First-principles data

| Crystal | Symmetry | System | Functional | Remark | Result |
|---|---|---|---|---|---|
| silver ferrite | C2/c, monoclinic | (001)-oriented surface, 9.9 Å film | DFT (r2SCAN) | - | density of states within about 0.2 eV of the Fermi energy 0.415 states/eV per atom; degree of spin polarisation around EF -11.20 %; largest on-site spin moment 3.973 μB |
| LaScP | I4/mmm, tetragonal | (100)-oriented surface, 8.3 Å film | HISS+SOC | - | density of states within about 0.2 eV of the Fermi energy 0.746 states/eV per atom |
| HfAuIn | P-6m2, hexagonal | (11-20)-oriented surface, 11.7 Å film | DFT (r2SCAN) | - | density of states within about 0.2 eV of the Fermi energy 0.676 states/eV per atom |
| TaSnS4 | C2/m | sheet, 3 layers | DFT-LDA | - | density of states within about 0.2 eV of the Fermi energy 0.413 states/eV per atom |
| FePt4Pd4 | I4/mmm, tetragonal | (100)-oriented surface, 8.2 Å film | DFT (PBEsol) | - | density of states within about 0.2 eV of the Fermi energy 1.347 states/eV per atom; degree of spin polarisation around EF -11.05 %; largest on-site spin moment 3.287 μB |
| YZr5Zn6 | Immm, orthorhombic | (001)-oriented surface, 21.2 Å film | DFT (r2SCAN) | - | density of states within about 0.2 eV of the Fermi energy 0.666 states/eV per atom |
| AgCuNiSn | P21/m, monoclinic | (010)-oriented surface, 4.3 Å film | vdW-DF2 | - | density of states within about 0.2 eV of the Fermi energy 0.631 states/eV per atom |
| PdAu2Zn6 | C2/m, monoclinic | - | optPBE-vdW | - | density of states within about 0.2 eV of the Fermi energy 0.208 states/eV per atom |
| Zr2Ga | P63/mmc | - | HSE12s | - | density of states within about 0.2 eV of the Fermi energy 0.760 states/eV per atom |
| Ti2NbGe2 | P4/mbm, tetragonal | (100)-oriented surface, 13.6 Å film | r2SCAN+D3(BJ) | - | density of states within about 0.2 eV of the Fermi energy 0.695 states/eV per atom |
| NiCu5 | Amm2, orthorhombic | (010)-oriented surface, 3.8 Å film | r2SCAN+rVV10 | - | density of states within about 0.2 eV of the Fermi energy 0.416 states/eV per atom; degree of spin polarisation around EF -13.66 %; largest on-site spin moment 0.652 μB |
| Pt2CuIn4 | R-3m, rhombohedral | (11-20)-oriented surface, 6.4 Å film | DFT-LDA | - | density of states within about 0.2 eV of the Fermi energy 0.519 states/eV per atom |
| ScRu2Bi | Fm-3m | (110) surface, 9.1 Å film | DFT (r2SCAN) | doubtful | density of states within about 0.2 eV of the Fermi energy 0.570 states/eV per atom |
| HfRhNiZn | I-4m2, tetragonal | (100)-oriented surface, 4.0 Å film | AM05 | - | density of states within about 0.2 eV of the Fermi energy 0.681 states/eV per atom |
| V2PtNi8 | C2/m, monoclinic | (001)-oriented surface, 10.8 Å film | DFT (r2SCAN) | - | density of states within about 0.2 eV of the Fermi energy 1.117 states/eV per atom |
| MgScS2 | R-3m, rhombohedral | - | DFT (PBEsol) | - | density of states within about 0.2 eV of the Fermi energy 0.416 states/eV per atom; Fermi velocity averaged over the Fermi surface 4.682 10⁵ m/s |